Simulation summary

Ca2OS in R-3m by PBEsol (remark: doubtful: two programs disagree under PBEsol) => formation energy per atom -2.51 eV per atom
ZrMo2O8 in Pmn21, +1.6% biaxial strain in the (001) plane by PBEsol => static ε$_r$ 12.5
tetragonal Au$_4$Cd$_2$Sn$_3$BiSb$_2$ in #121 by PBEsol => calculated VBM–CBM gap 0.00 eV
tetragonal MgY$_2$Rh in #123 by r2SCAN => ρλ figure of merit for c-axis transport 15.65 10⁻¹⁶ Ω m²
tetragonal InB$_3$P$_4$ in #115 by MACE-MPA-0 (machine-learned potential) => incompressibility 108 GPa
tetragonal Ir$_6$SiGe in #121 by LDA => DOS within ~0.2 eV of E$_F$ 0.562 states/eV per atom
monoclinic Cd$_2$Nb$_2$S$_7$ in #12 by r2SCAN => cell volume per atom 26.6 Å³/atom
BaFe2C2 in I4/mmm by MACE-MPA-0 (machine-learned potential) => cell volume per atom 14.4 Å³/atom